Calculated properties

We ran RPBE ΔSCF on r²SCAN+rVV10 geometries on a C atom (in CO; bonded to O, and to Ti of the surface) of the adsorbed product of the step CoCp(CO)2 → Co(C5H5)(CO)* + CO* on TiN(100) (clean surface) (coverage 0.86 per nm²) (remark: not checked against measurements; the product may have lower forms) and found that its core-level C 1s binding-energy shift (relative to C bonded to O and Co in gaseous CoCp(CO)2, after adding the adsorbate-free surface's work function) is -4.21 eV.

We ran r²SCAN ΔSCF on r²SCAN+rVV10 geometries on a C atom (in a molecule with no bond to the surface; bonded to 2 O and C) of intact adsorbed EtCOOH on hydroxylated α-Al2O3(0001) (15.3 bridging OH/nm²) (coverage 0.73 per nm²) (remark: not checked against measurements; less sure, as electrons probably drifted into a level that the hole pulls down) and found that its core-level C 1s binding-energy shift (relative to C bonded to 2 O and C in gaseous EtCOOH) is -1.49 eV and its final-state (screening) part of the C 1s shift (relative to C bonded to 2 O and C in gaseous EtCOOH) is -1.15 eV.

We ran HSE06 ΔSCF on r²SCAN+rVV10 geometries on a C atom (bonded to H, 2 C and Al; one of 3 alike) of intact adsorbed Al(iPr)3 on (101) surface of α-cristobalite SiO2 with a single-silanol density of 4.9 nm⁻² (coverage 0.61 per nm²) (remark: not checked against measurements) and found that its core-level C 1s binding-energy shift (relative to C bonded to H, 2 C and Al in gaseous Al(iPr)3) is -0.86 eV.

We ran HSE06 ΔSCF on r²SCAN+rVV10 geometries on a C atom (in C5CrO5; bonded to O and Cr; one of 5 alike) of the adsorbed product of the step Cr(CO)6 → Cr(CO)5* + CO on β-Si3N4(0001) with 6.0 NH2 and 6.0 NH per nm² (coverage 0.67 per nm²) (remark: not checked against measurements; the product may have lower forms; less sure, as electrons probably drifted into a level that the hole pulls down) and found that its core-level C 1s binding-energy shift (relative to C bonded to O and Cr in gaseous Cr(CO)6) is -2.67 eV.